Calculated properties

- orthorhombic TiSnO4 [Pnc2], uniaxially strained by -2.4% along [010], zero transverse strain: HSE03 calculated minimum direct energy gap 4.316 eV